{"formula": "cyclohexene adsorbed on α-cristobalite SiO2(101) with 4.9 single silanols per nm²", "case": "not dissociated, surface concentration 0.61E14 cm-2", "xc": "rev-vdW-DF2//r2SCAN+rVV10", "remark": "the same calculation in r2SCAN+rVV10 missed its lab check", "adsorption energy (negative if bound) [eV]": -0.56}
{"formula": "InGaZnO4", "sg": "P2/m", "case": "Si on Ga's site next to a vacancy of In, Ga and Zn ordered in rows, charge -2, C1 symmetry", "xc": "PBEsol at r2SCAN's lattice", "mean distance from Si to 4 O neighbours (for the defect's Si) [Å]": 1.668}
{"formula": "O-adsorbed hcp Ru(10-10) surface with one O adatom per surface cell", "case": "termination with d₁₂ = 0.78 Å as cut, surface area per cell 92 Å²", "xc": "LAK + Boltzmann transport", "remark": "the same calculation in r2SCAN missed its lab check", "diffuseness 1 - p of electron scattering (share of drift momentum lost, 0 if specular)": 0.669, "added resistivity times thickness per surface of a thick film (averaged over current directions) [μΩ cm nm]": 4.52, "added resistivity times thickness per surface of a thick film (current along [1-210]) [μΩ cm nm]": 5.59, "added resistivity times thickness per surface of a thick film (current along [0001]) [μΩ cm nm]": 3.45, "diffuse-scattering cross-section per defect [Å²]": 19.6, "rise in resistivity times thickness over the clean surface's, scaled to one defect per nm² [μΩ cm nm]": 1.32}
{"formula": "diamond cubic silicon", "case": "(C_i + S_Si) complex, net magnetization 1 μB (q = +1), 0 μB (q = 0)", "xc": "DD-r2SCAN", "remark": "the same atoms are lower as another defect; such barriers missed their lab check, and real ones can be far lower", "classical capture barrier from the configuration-coordinate curves (electron capture at charge +1) [eV]": 1.87, "Marcus capture barrier (electron capture at charge +1) [eV]": 1.76, "Marcus capture barrier (hole capture at charge 0) [eV]": 0.01}
{"formula": "amorphous HfO2 with 6.7 OH per nm²", "case": "bis(cyclopentadienyl)dimethylhafnium adsorbed on a full inhibitor layer of aniline (bound by aniline + OH* → C6H6N* + H2O; 4.2 per nm²), 1.19 nm² cell, gas at 10 Pa", "xc": "transition-state theory on ωB97M-V//r2SCAN+rVV10", "remark": "not checked against measurements; one patch of a glass that a learned potential made; with estimated vibrations", "log10 of the equilibrium fractional coverage by the intact molecule, ignoring reactions (250 °C)": -7.0}
{"formula": "clean TiN (100) facet", "case": "reaction [C4H9S]* + Ru(tmm)(CO)3 → [C4H9S]Ru(tmm)(CO)2* + CO (Ru(tmm)(CO)3 = tricarbonyl(trimethylenemethane)ruthenium) at a full inhibitor layer of butanethiol (bound by BuSH → C4H9S* + ½ H2; 5.6 per nm²), surface cell area 1.78 nm², p = 10 Pa", "xc": "transition-state theory on rev-vdW-DF2//r2SCAN+rVV10", "remark": "not checked against measurements; from a constrained structure, not a true saddle; its electronic state is in doubt; the final products' energy is unknown; the reference layer relaxed to a lower form; with estimated vibrations", "log10 of the net rate per site in s⁻¹, ignoring competing reactions (150 °C)": -62.9, "log10 of the net rate per site in s⁻¹, ignoring competing reactions (250 °C)": -51.4, "log10 of the net rate per site in s⁻¹, ignoring competing reactions (350 °C)": -43.5}